Compound	Space group	Case	Theory	Remark	Result
CsCl-type PdCu	-	-	r2SCAN	doubtful	density of states within about 0.2 eV of the Fermi level 0.568 states/eV per atom
W2Si3C5	R3m	-2% [0001] uniaxial strain	PBE	-	density of states within about 0.2 eV of the Fermi level 0.285 states/eV per atom
WC	F-43m	-	SCAN	-	density of states within about 0.2 eV of the Fermi level 0.478 states/eV per atom; mean Fermi velocity 4.744 10⁵ m/s
Nb2CN	Pmmn	-1% [001] uniaxial strain	PW91	-	density of states within about 0.2 eV of the Fermi level 0.414 states/eV per atom
Mn2PBr	R3m	at 6 GPa	r2SCAN	-	density of states within about 0.2 eV of the Fermi level 0.496 states/eV per atom; mean Fermi velocity 2.722 10⁵ m/s; spin polarisation near the Fermi level 12.06 %; largest spin moment on one atom 3.618 μB
CrNiAs	P-62m	under biaxial strain of -2.4% in the (0001) plane	PBE	doubtful	density of states within about 0.2 eV of the Fermi level 0.526 states/eV per atom; energy relative to the unstrained cell 10.23 meV/atom
AgCoO4	Amm2	-	PBE+rVV10L	-	density of states within about 0.2 eV of the Fermi level 0.663 states/eV per atom
4H hexagonal Ag	-	-	LAK	-	density of states within about 0.2 eV of the Fermi level 0.263 states/eV per atom; mean Fermi velocity 14.50 10⁵ m/s
GdHgTl	P63/mmc	-	PBEsol	doubtful	density of states within about 0.2 eV of the Fermi level 0.513 states/eV per atom; spin polarisation near the Fermi level 10.56 %
TiNb3Al2C2	P3m1	-	PBE	-	density of states within about 0.2 eV of the Fermi level 0.381 states/eV per atom
beta-Sn	I41/amd	-1.6% [110] uniaxial strain	PBE+D3(BJ)	-	density of states within about 0.2 eV of the Fermi level 0.466 states/eV per atom; mean Fermi velocity 12.86 10⁵ m/s; energy relative to the unstrained cell 1.736 meV/atom; uniaxial stress, positive in tension -1.182 GPa
NbMoS3Se	P3m1	-	GFN1-xTB (tight binding)	-	density of states within about 0.2 eV of the Fermi level 0.784 states/eV per atom
CoPtPdNi	Pmmm	-	LAK	-	density of states within about 0.2 eV of the Fermi level 0.812 states/eV per atom; mean Fermi velocity 3.607 10⁵ m/s; spin polarisation near the Fermi level -71.82 %; largest spin moment on one atom 2.299 μB
Hg2TeS	R-3m	-	LDA	-	density of states within about 0.2 eV of the Fermi level 0.545 states/eV per atom; mean Fermi velocity 5.840 10⁵ m/s
KTiOSe	Pmm2	+1.5% biaxial strain in the (100) plane	PBEsol	-	density of states within about 0.2 eV of the Fermi level 0.548 states/eV per atom; mean Fermi velocity 2.017 10⁵ m/s; spin polarisation near the Fermi level 95.56 %; largest spin moment on one atom 0.573 μB; mean in-plane stress, positive in tension 1.394 GPa
GdPt2	Fd-3m	-	LDA	-	density of states within about 0.2 eV of the Fermi level 0.529 states/eV per atom; largest spin moment on one atom 6.869 μB